cubic Ba3MgO4 in No. 221 by vdW-DF2 (remark: doubtful: the cell and its end members may not have kept one structure) => E_mix (ref. MgO and BaO, both Fm-3m) 356.7 meV atom⁻¹